Calculated properties

Nb2CO2, sheet by rSCAN → vacuum work function 5.89 eV
Cd<sub>2</sub>SnSiO<sub>6</sub> (space group Fm-3m) by DFT (PBEsol) → D<sub>calc</sub> 7.173 g/cm^3, average nearest-neighbour interatomic distance 1.979 Å, cell parameter a 7.566 Å, Sn-site bond length averaged over the 6 nearest neighbours 2.007 Å
Ba<sub>2</sub>FeNbO<sub>6</sub> (space group P4/mmm) by MACE-MPA-0 (machine-learned potential) (remark: not the ground state; without LO-TO splitting) → highest optical phonon frequency at Γ 637 cm⁻¹
RuCoPtSi<sub>6</sub> (space group P3m1) by DFT (PBE) (remark: doubtful: it includes the strain energy of another functional's geometry) → E<sub>f</sub> -0.37 eV per atom
CdSnAl<sub>4</sub>O<sub>8</sub> (space group C2/m) by DFT (PBE) (remark: doubtful: it includes the strain energy of another functional's geometry) → E<sub>f</sub> -2.08 eV per atom
ordered Si<sub>0.75</sub>Ge<sub>0.25</sub>O<sub>2</sub> (space group Pmmm), +0.5% uniaxial strain parallel to [100] by rigid-ion Morse (force field) → volume 8.6 Å3/atom
alpha-Li<sub>3</sub>N by DFT (PBEsol) (remark: doubtful) → lowest zone-center optical phonon frequency (negative if imaginary) -96.63 cm⁻¹
In2PI (space group P3m1), at 1.5 GPa by r2SCAN+D3(BJ) → density of states N(E) averaged over approximately E<sub>F</sub> ± 0.4 eV 0.181 states/eV per atom